scandium yttrium aluminum nitride (Sc2YAl3N6) (P3m1)
functional: GGA-PBEsol
remark: doubtful: the gap is so narrow that the bands may be inverted
directionally averaged hole effective mass (harmonic mean): 0.437 m0

Sc2BiAsO6 (R3m)
functional: optB88-vdW
directionally averaged hole effective mass (harmonic mean): 1.835 m0

sodium lithium telluride (Na7LiTe4) (P-43m)
functional: GGA-PBEsol
directionally averaged hole effective mass (harmonic mean): 0.612 m0
GH: 11.36 GPa
Young's modulus (Voigt–Reuss–Hill average): 28.86 GPa
highest Gamma-point phonon wavenumber of the calculated cell: 235.3 cm^-1
Li2Te–Na2Te mixing energy (Fm-3m endmembers as reference): 15.52 meV per atom
νH: 0.271

Tl2ZnGeS4 (I-42m)
functional: DFT-LDA
directionally averaged hole effective mass (harmonic mean): 0.580 m0
GH: 17.15 GPa
Young's modulus (Voigt–Reuss–Hill average): 45.34 GPa
second-order elastic constant C11: 64.97 GPa
second-order elastic constant C12: 25.62 GPa

Sr-Mg-Bi compound Sr2MgBi2 (Cmc2_1)
functional: r²SCAN
directionally averaged hole effective mass (harmonic mean): 0.221 m0

barium gallium aluminum selenide (BaGaAlSe4) (P4/nbm)
functional: optB88-vdW
remark: doubtful
directionally averaged hole effective mass (harmonic mean): 0.620 m0

NaTlO2 (R3m)
functional: GGA-PBEsol
directionally averaged hole effective mass (harmonic mean): 1.195 m0
second-order elastic constant C11: 158.7 GPa
second-order elastic constant C12: 67.80 GPa
second-order elastic constant C13: 30.29 GPa
second-order elastic constant C33: 153.3 GPa

Al4S4TeSe (Cm)
functional: rVV10
directionally averaged hole effective mass (harmonic mean): 0.398 m0
GH: 17.04 GPa
Young's modulus (Voigt–Reuss–Hill average): 43.02 GPa
highest Gamma-point phonon wavenumber of the calculated cell: 463.2 cm^-1
Al2S2Se–Al2S2Te mixing energy (C2/m endmembers as reference): 3.694 meV per atom
νH: 0.263

Rb2NbSeI2Br3 (Fmm2)
functional: r²SCAN
remark: doubtful
directionally averaged hole effective mass (harmonic mean): 1.153 m0

Be2Sn2P3Bi (C2)
functional: r²SCAN
directionally averaged hole effective mass (harmonic mean): 0.152 m0

sodium silver arsenide (Na3Ag3As2) (R-3m)
functional: BLYP
directionally averaged hole effective mass (harmonic mean): 0.391 m0

Sn2Ge2STe3 (R3m)
functional: r²SCAN
directionally averaged hole effective mass (harmonic mean): 0.326 m0

Hg2Zn3Se2Te3 (R3m)
functional: HSE
remark: doubtful: the gap is so narrow that the bands may be inverted
directionally averaged hole effective mass (harmonic mean): 0.145 m0

strontium aluminum phosphide (SrAl2P2) (P6_3/mmc)
functional: optPBE-vdW
directionally averaged hole effective mass (harmonic mean): 0.212 m0

Ta-V-Pt-Al compound TaV3Pt4Al4 (P-43m)
functional: r²SCAN
remark: doubtful: the gap is so narrow that the bands may be inverted
directionally averaged hole effective mass (harmonic mean): 0.220 m0

PbSb2O6-type CaSb2O6 (P-31m), -3% equibiaxial strain in (0001)
functional: rev-vdW-DF2
remark: doubtful
directionally averaged hole effective mass (harmonic mean): 3.433 m0

beryllium cadmium selenide (BeCdSe2) (Pmn2_1)
functional: TASK
remark: doubtful
directionally averaged hole effective mass (harmonic mean): 0.771 m0

NaTl4Br3I2 (C2/m)
functional: rev-vdW-DF2
directionally averaged hole effective mass (harmonic mean): 0.949 m0

MgCu2Se2 (R-3m)
functional: GGA-PBEsol
remark: doubtful: the gap is so narrow that the bands may be inverted
directionally averaged hole effective mass (harmonic mean): 0.083 m0

SrMgO4 (C2)
functional: GGA-PBEsol
directionally averaged hole effective mass (harmonic mean): 1.795 m0
GH: 38.52 GPa
Young's modulus (Voigt–Reuss–Hill average): 102.5 GPa
νH: 0.331
isotropic aggregate VP: 6.150 km s⁻¹

barium titanium oxide (BaTi2O5) (Pmmn)
functional: AM05+U
directionally averaged hole effective mass (harmonic mean): 2.085 m0

ZnSiN2 (R-3m), under uniaxial strain of +2.4% in the [0001] direction
functional: mBJ
directionally averaged hole effective mass (harmonic mean): 0.732 m0

AgIn2AsS2 (I-4m2)
functional: r²SCAN+rVV10
remark: doubtful: the gap is so narrow that the bands may be inverted
directionally averaged hole effective mass (harmonic mean): 0.120 m0

Hg2PI2 (P-1)
functional: DFT-LDA
directionally averaged hole effective mass (harmonic mean): 0.793 m0

Zn7Se3Te4 (R3m)
functional: GGA-PBEsol
directionally averaged hole effective mass (harmonic mean): 0.222 m0

Sc2InAlN4 (Cmmm)
functional: GGA-PBEsol
directionally averaged hole effective mass (harmonic mean): 0.292 m0
GH: 144.3 GPa
Young's modulus (Voigt–Reuss–Hill average): 351.9 GPa
νH: 0.220
isotropic aggregate VP: 8.543 km s⁻¹

NaZnCdGaO4 (I-4)
functional: PBEsol+U
directionally averaged hole effective mass (harmonic mean): 0.607 m0
GH: 27.82 GPa
Young's modulus (Voigt–Reuss–Hill average): 76.16 GPa
highest Gamma-point phonon wavenumber of the calculated cell: 632.3 cm^-1
NaCd2GaO4–NaZn2GaO4 mixing energy (I-42m endmembers as reference): -6.25 meV per atom
νH: 0.368

MgZnSe2 (R3m)
functional: GGA-PBEsol
directionally averaged hole effective mass (harmonic mean): 0.309 m0
GH: 20.05 GPa
Young's modulus (Voigt–Reuss–Hill average): 53.66 GPa
second-order elastic constant C11: 87.65 GPa
second-order elastic constant C12: 40.70 GPa

CN2OS2 (P2_12_12_1)
functional: HSE06+D3(BJ)
remark: doubtful
directionally averaged hole effective mass (harmonic mean): 5.838 m0

Ba3SSe2 (P-3m1)
functional: GLLB-SC
directionally averaged hole effective mass (harmonic mean): 0.627 m0

Li2YScS4 (P2/m)
functional: EV93
directionally averaged hole effective mass (harmonic mean): 0.873 m0

AgIn2PS2 (I-4m2)
functional: rMGGAC
directionally averaged hole effective mass (harmonic mean): 0.424 m0